Calculated properties

According to transition-state theory with Eckart tunneling on PBE0-D3(BJ)//ωB97X-D3(BJ), the gas-phase oxidative addition of SiHCl$_{3}$ to RhH(CO)$_{3}$ to form RhH$_{2}$(SiCl$_{3}$)(CO)$_{3}$ (remark: the same calculation in ωB97M-V missed its lab check on rates; overstated, as the saddle lies below the reactants; may be far slower at low pressure) has a log10 k$_{HPL}$ at 100 °C (k in cm³/molecule/s) of -13.3, a log10 k$_{HPL}$ at 200 °C (k in cm³/molecule/s) of -13.8, a log10 k$_{HPL}$ at 300 °C (k in cm³/molecule/s) of -14.1 and a log10 k$_{HPL}$ at 400 °C (k in cm³/molecule/s) of -14.3. According to HSE06 on r2SCAN geometries, an O atom (bonded to 1 Ga and 2 Zn at 1.80 to 1.90 Å) in amorphous oxide of Ga and Zn in the atomic ratio 1:5 (defect-free, quenched sample 3) (remark: such values missed their lab check; a learned potential made the glass) has a ¹⁷O NMR quadrupolar coupling parameter C_Q of 4.75 MHz. According to r²SCAN, a-La$_{2}$O$_{3}$/a-HfO$_{2}$ interface with a nearby oxygen vacancy (0.5 Å into the amorphous HfO2 from interface 1, at a site bonded to 2 Hf + 2 La, Fermi level at the VBM of amorphous La2O3, against O2 molecules) (remark: one site in one model; not checked against measurements) has a formation energy (q = +1) of 3.60 eV, a formation energy (q = 0) of 6.60 eV, a formation energy (q = -1) of 10.11 eV and a formation energy (q = -2) of 13.85 eV. At the r²SCAN level, an O atom (bonded to 2 In and 2 Zn; 3.14 Å from the defect) at an O vacancy holding one H (charge +1; as H on metal; the missing O was bonded to 2 In and 2 Zn; nearest metals Zn at 1.9 Å, Zn at 2.2 Å, In at 2.4 Å, In at 2.4 Å and Zn at 3.1 Å) in amorphous In-Zn oxide (In:Zn = 1:3) (remark: such values missed their lab check; a learned potential made the glass) shows a ¹⁷O NMR quadrupolar coupling parameter C_Q of 3.87 MHz and an asymmetry η$_{Q}$ of the quadrupole coupling tensor of 0.63. At the PBEsol on rescaled r2SCAN geometries level, a free-standing 0.76 nm diameter [2-1-10] nanowire of Pd2Al3 (space group P-3m1) (12 atoms per repeat, as Al7Pd5) (remark: this method missed its lab check on elements' work functions; partly reconstructed from the ideal cut) shows a work function of 4.29 eV. According to r²SCAN, a Ga atom (neighbours O at 1.85 and 1.92 Å; H at 1.69 Å; nearest metal Zn at 3.21 Å; 1.69 Å from the defect) with the most spin in its sphere at an O vacancy holding one H (charge 0; as H on metal; the missing O was bonded to 2 Ga and 1 Zn; nearest metals Zn at 1.7 Å, Ga at 2.1 Å, Ga at 2.5 Å, Ga at 3.0 Å and Ga at 3.2 Å) in amorphous oxide of Ga and Zn in the atomic ratio 2:1 (remark: not checked against measurements; a learned potential made the glass; it may ionize in a larger cell; this method's Ga and In couplings were 30 to 70% too small in two measured radicals; the isotropic part lacks core polarization; this form is never the stable one in HSE06) has a ⁶⁹Ga isotropic HFC constant of 2898 MHz, a ⁶⁹Ga hyperfine tensor eigenvalue closest to zero of 2828 MHz, a principal value of A(⁶⁹Ga) with the second-largest magnitude of 2835 MHz and a gallium-69 principal hyperfine parameter A of largest magnitude of 3032 MHz. At the ωB97M-V/SMD//B3LYP-D4 level, F⁻-induced Ge-Si bond rupture with NH$_{4}$⁺ present in the GeH$_{3}$-SiH$_{3}$ cluster model of SiGe in aqueous media (3 further explicit waters, etchant at 1 mol/L, its parts already together, an alternative to the lowest path found, direct path with no adduct) (remark: this method missed its lab check; rough, as a constrained structure stands in for a saddle; ωB97M-V's barriers for Ge and SiGe are far above those from measured etch rates) shows a free energy of activation ΔG$_{act}$ (25 °C, max. rise from reactants or any prior minimum) of 171.8 kJ mol⁻¹. At the r2SCAN + transition-state theory level, hydrogen interstitial defect in a-Sn-Zn-O, Sn/Zn = 1/1 (155-atom sample no. 6) (remark: a learned potential made the glass; the activation energy is too high, to judge by measurements on In-Ga-Zn oxides) shows an Arrhenius E$_{a}$ of defect diffusivity D, charge +1, 100–400 °C of 1.11 eV and an Arrhenius pre-exponential of the diffusivity as log10(D$_{0}$ in cm²/s), q = +1, T = 100–400 °C of -1.3.